Computed values

Formula	Symmetry	System	Method	Remark	Result
AsB2GaN2	No. 8	(010) face, film 6.0 angstroms in thickness	PBE+D3(BJ)	doubtful: the cells may differ in a second way, such as a distortion that only some of them made, so their differences needn't come from the stated change	E_vac − E_CBM 3.6 eV
CdSc2Se4	No. 111	-	HSE06	-	calculated electronic band gap 2.7 eV